Calculations on a •N≡Si2Ga dangling bond with an added H, near the interface of Si3N4 on polar-face Al0.25Ga0.75N (1.4 Å into the amorphous Si3N4 from interface 1, the metal face, (0001), of Al0.25Ga0.75N against Si3N4) with HSE06 (remark: one site in one model; a lower structure may be missing; not checked against measurements) yield a hydrogen binding energy relative to the interstitial 5.7 Å inside amorphous Si3N4, with the Fermi level at the middle of the Al0.25Ga0.75N band gap (positive if bound) of 1.22 eV.